DFT results

Compound  System  Method  Remark  Energy relative to AbC AcB stacking [meV per unit cell]
SnSe₂/SnSe₂ bilayer in AbC CbA registry with the top layer rotated in plane by 180°  at +2% biaxial strain, sites lettered from the bottom, anions in capitals  HSE06-D3(BJ) on r²SCAN+rVV10 geometries  not checked against measurements; sensitive to the layer spacing, which this method didn't relax  158.17